Calculated properties

crystal; theory; remark; n-type Schottky barrier height [eV]; p-type Schottky barrier height [eV]
Fm-3m Cu(111) on P63/m PrBr3(10-10); r²SCAN+rVV10 with HSE06 band edges; "this method failed a lab check: a barrier's change between two metals on one substrate; 4f levels left out"; 0.906; 3.40
MgPSe3(0001) contacted by Ta(100); r²SCAN+rVV10 with HSE06 band edges; this method failed a lab check: a barrier's change between two metals on one substrate; 1.69; 1.31
Mg(10-10)/MoSe2 monolayer contact; r²SCAN+rVV10 with HSE06 band edges; this method failed a lab check: a barrier's change between two contacts, against spectra; 0.494; 1.31
Fm-3m TaC(100) on I4/mmm Ca2ZnN2(001); r²SCAN+rVV10 with HSE06 band edges; this method failed a lab check: a barrier's change between two metals on one substrate; 0.642; 0.957